Formula, Symmetry, Functional, Result
FeNbTe4, Pmn21, r2SCAN+rVV10, net magnetic moment 0.2 μB/atom
Ca2ZnGa, Amm2, r2SCAN, nearest neighbours (Zn–Ga) 2.66 Å; nearest neighbours (Ca–Zn) 3.08 Å; nearest neighbours (Ca–Ga) 3.13 Å